## In8Ge2Sb4SeS [Amm2]
r2SCAN results
crystallographic density Dx: 5.390 g/cc
⟨dNN⟩: 2.691 angstrom
a-axis lattice constant: 8.977 angstrom
b-axis lattice constant: 8.969 angstrom
unit cell dimension c: 12.72 angstrom
average nearest-neighbor distance around Se (CN = 4): 2.786 angstrom

## Ti2W2Ru6CoNi5 [I-42m]
r2SCAN results
crystallographic density Dx: 11.51 g/cc
⟨dNN⟩: 2.587 angstrom
a-axis lattice constant: 5.248 angstrom
unit cell dimension c: 14.90 angstrom
average nearest-neighbor distance around Co (CN = 12): 2.592 angstrom
average nearest-neighbor distance around Ni (CN = 12): 2.622 angstrom

## Fe6Ga2B [P-62m]
PBEsol results
crystallographic density Dx: 8.137 g/cc
⟨dNN⟩: 2.246 angstrom
a-axis lattice constant: 6.341 angstrom
unit cell dimension c: 2.844 angstrom
average nearest-neighbor distance around Ga (CN = 9): 2.468 angstrom

## MnFeCoPd8 [Cm]
PBEsol results
crystallographic density Dx: 11.07 g/cc
⟨dNN⟩: 2.621 angstrom
a-axis lattice constant: 13.80 angstrom
b-axis lattice constant: 3.819 angstrom
unit cell dimension c: 6.005 angstrom
conventional unit-cell parameter β: 104.6 degrees

## MoW7N8 [Imm2]
r2SCAN results
crystallographic density Dx: 15.38 g/cc
⟨dNN⟩: 2.155 angstrom
a-axis lattice constant: 2.839 angstrom
b-axis lattice constant: 23.14 angstrom
unit cell dimension c: 4.915 angstrom
average nearest-neighbor distance around Mo (CN = 6): 2.160 angstrom

## Sr5CaSe6 [P-62m]
HSE06 results
crystallographic density Dx: 4.359 g/cc
⟨dNN⟩: 3.087 angstrom
a-axis lattice constant: 7.418 angstrom
unit cell dimension c: 7.610 angstrom
average nearest-neighbor distance around Ca (CN = 6): 3.063 angstrom
average nearest-neighbor distance around Sr (CN = 6): 3.132 angstrom

## Ca2LaYAl4Si4 [C2/m]
r2SCAN results
crystallographic density Dx: 3.319 g/cc
⟨dNN⟩: 2.673 angstrom
a-axis lattice constant: 18.90 angstrom
b-axis lattice constant: 4.177 angstrom
unit cell dimension c: 7.251 angstrom
conventional unit-cell parameter β: 112.6 degrees

## lead pyrotantalate [C2/m]
HSE06 results
crystallographic density Dx: 7.355 g/cc
⟨dNN⟩: 1.972 angstrom
a-axis lattice constant: 6.639 angstrom
b-axis lattice constant: 10.36 angstrom
unit cell dimension c: 5.970 angstrom
conventional unit-cell parameter β: 102.4 degrees

## LaB2C [R-3m]
PBEsol results
crystallographic density Dx: 5.695 g/cc
⟨dNN⟩: 1.774 angstrom
a-axis lattice constant: 6.663 angstrom
unit cell dimension c: 11.78 angstrom
average nearest-neighbor distance around La (CN = 6): 2.735 angstrom

## HfZr3Ir4Sb4 [P-42m]
r2SCAN results
crystallographic density Dx: 10.95 g/cc
⟨dNN⟩: 2.741 angstrom
a-axis lattice constant: 6.437 angstrom
unit cell dimension c: 6.251 angstrom
average nearest-neighbor distance around Hf (CN = 4): 2.701 angstrom
average nearest-neighbor distance around Zr (CN = 4): 2.766 angstrom

## Pb2SnMgTeS3 [P-1]
HSE06 results
crystallographic density Dx: 6.193 g/cc
⟨dNN⟩: 2.766 angstrom
a-axis lattice constant: 7.420 angstrom
b-axis lattice constant: 8.245 angstrom
unit cell dimension c: 8.282 angstrom
average nearest-neighbor distance around Te (CN = 6): 3.054 angstrom

## BeHgS2 [Pmn21]
PBEsol results
crystallographic density Dx: 6.017 g/cc
⟨dNN⟩: 2.190 angstrom
a-axis lattice constant: 3.688 angstrom
b-axis lattice constant: 7.658 angstrom
unit cell dimension c: 5.350 angstrom
average nearest-neighbor distance around Hg (CN = 4): 2.525 angstrom